DFT results

r2SCAN+rVV10 gives a free-standing (001) film of 6 cation layers cut from polar orthorhombic (Pca21) HfO2 (polar axis c, with 3 H2O taken up on each face per 26 Å² cell, faces named by its polarization as cut) (remark: not checked against measurements; the film left that phase as it relaxed, and what it became depends on the search) an interplanar spacing of cation planes 1 and 2, indexed from the surface the polarization points toward of 2.777 Å, an interplanar spacing of cation planes 2 and 3, indexed from the surface the polarization points toward of 2.323 Å, an interplanar spacing of cation planes 3 and 4, indexed from the surface the polarization points toward of 2.811 Å, an interplanar spacing of cation planes 4 and 5, indexed from the surface the polarization points toward of 2.326 Å and an interplanar spacing of cation planes 5 and 6, indexed from the surface the polarization points toward of 2.777 Å.